With MS2, we obtain for GaAl2As2P(0 1 0) surface (space group Cm, no. 8) (8.0-Å-thick slab) (remark: doubtful: it includes the strain energy of another functional's geometry) a surface energy σ of 0.87 J/m2.

With r²SCAN, we obtain for zircon-type ThSiO4(1 1 0) surface (12.6-Å-thick slab) a surface energy σ of 1.26 J/m2.

With GGA-PBEsol, we obtain for the (110) surface of NiCuAl2 (space group P4/mmm) (8.2 Å film) (remark: doubtful: it includes the strain energy of another functional's geometry) a surface energy σ of 1.74 J/m2.

With GGA-PBEsol, we obtain for ilmenite CdSnO3(11-20) surface (space group R-3, no. 148) (5.5-Å-thick slab) a surface energy σ of 1.09 J/m2.

With MACE-MPA-0 (machine-learned potential), we obtain for the (001) surface of beta-Ga2O3 (space group C2/m) (22.3 Å film) a surface energy σ of 0.93 J/m2.

Calculations on the (001) surface of NiBi2 (space group C2/m) (21.8 Å film) with LDA (remark: doubtful: it includes the strain energy of another functional's geometry) yield a surface energy σ of 0.52 J/m2.

Calculations on wurtzite InP(10-10) surface (space group P6_3mc, no. 186) (7.2-Å-thick slab) with GGA-PBEsol yield a surface energy σ of 0.59 J/m2. When InP (F-43m) is measured, the surface energy is 0.86 J/m² (single crystal, (110) face, indentation bend fracture).

Calculations on WCo3(1 1 1) surface (space group Pm-3m, no. 221) (8.3-Å-thick slab) with revPBE (remark: doubtful: it includes the strain energy of another functional's geometry) yield a surface energy σ of 2.69 J/m2.